DFT results

compound  symmetry  case  measured  functional  remark  result
rock-salt ScSb  -  -  bulk modulus = 58 GPa  r2SCAN meta-GGA  -  compression modulus 71 GPa
SrTiSi₄N₇  P6₃mc, No. 186  double counting: following, bands: pbesol, kelvin: 600  -  PBEsol+DMFT at 600 K, paramagnetic  -  gap in the paramagnetic DMFT spectral function 0.9 eV; DMFT long-time local moment along one axis in the paramagnetic state, maximum over sites 1.00 μ_B; largest instantaneous local magnetic moment along one axis from DMFT 1.38 μ_B
Hf₂Zr₂Mo₃Mn₅  P-6m2, No. 187  -  -  r2SCAN meta-GGA  -  compression modulus 119 GPa
Mn₄C  Pm-3m, No. 221  -  -  r2SCAN meta-GGA  -  rigidity modulus 94 GPa; modulus of elasticity in tension 216 GPa
BiNi₂AlO₆  P4/nmm, No. 129  -  -  r2SCAN+U+rVV10  -  volume 10.7 Å3/atom
Co₂Zn₃Sb₄  C2/c, No. 15  -  -  r2SCAN+rVV10  -  D_calc 7.87 g/cm3; ΔE vs. competing phases 83 meV/atom; cohesion energy 2.95 eV/atom; electronic density of states at the Fermi level N(EF) 0.47 per eV per atom
V2GaC  P63/mmc  -  -  r2SCAN meta-GGA  -  formation energy -0.59 eV/atom
Zr₃RuO  Cmcm, No. 63  -  -  PBEsol+DMFT at 600 K with a fixed double counting  -  magnetic-ion character at the poorer band edge in DMFT, set to 0 if gapless or if a wide band determines the gap 0.00 %
PrZn₃MnN₄  P3m1, No. 156  -  -  r2SCAN meta-GGA  4f moments left out; the magnetic order is undecided  site magnetic moment (max.) 3.43 μ_B; μ0M 0.40 T; absolute spin polarisation at the Fermi level 100 %; min(E_non-FM) − EFM 1 meV per magnetic atom
Mg₃Ti₃O₈  C2/c, No. 15  -  -  r2SCAN+U  -  formation energy -3.16 eV/atom
Ca₁₁Sb₁₀  I4/mmm, No. 139  no spin  -  r2SCAN+rVV10  -  formation energy -1.13 eV/atom
Ni₂Pd₃Au  P4mm, No. 99  -  -  r2SCAN meta-GGA  -  compression modulus 184 GPa
Ti₄VGa  P2₁/m, No. 11  -  -  r2SCAN meta-GGA  -  D_calc 5.31 g/cm3; cohesion energy 4.59 eV/atom; electronic density of states at the Fermi level N(EF) 0.845 per eV per atom
Sr8CoBi3N3  P4/mmm  -  -  r2SCAN+rVV10  -  mean linear thermal expansion coefficient at 300 K within the full quasi-harmonic approximation (r2SCAN) 14.2 ppm/K; proportion of the positive part of the thermal expansion coefficient α at 300 K cancelled by phonons with Grüneisen parameter γ < 0, from the r2SCAN functional 0.00 %
Ni2WO5  C2/m  -  -  r2SCAN+U  -  D_calc 6.95 g/cm3; ΔE vs. competing phases 100 meV/atom
KMn₃CuAs₃  P4mm, No. 99  -  -  r2SCAN meta-GGA  -  compression modulus 36 GPa
Th₅CdAs₂Se₂  R-3m, No. 166  -  -  r2SCAN+rVV10  -  compression modulus 96 GPa
Ag₄NiTe₄  P2₁/m, No. 11  -  -  r2SCAN+rVV10  -  formation energy -0.08 eV/atom
BaIn₂BiSb  Pm, No. 6  -  -  r2SCAN+rVV10  -  D_calc 6.81 g/cm3; ΔE vs. competing phases -2 meV/atom; cohesion energy 3.19 eV/atom
RbKMnV₂O₇  P4₂/mnm, No. 136  -  -  r2SCAN+U  -  compression modulus 37 GPa
LiTiPtAl  F-43m, No. 216  (331) slab  -  r2SCAN meta-GGA  may be polar  E_surf 2.00 J/m^2
Ba₂GdRuO₅N  I4mm, No. 107  -  -  HSE06 hybrid DFT  -  computed minimum direct energy gap 1.51 eV
Sc2SnO4  P21/c  -  -  r2SCAN+rVV10  -  D_calc 4.61 g/cm3; ΔE vs. competing phases 56 meV/atom; cohesion energy 6.48 eV/atom
AcCoNi₄  P-6m2, No. 187  (11-20) slab  -  GGA-PBEsol  -  workfunction 3.75 eV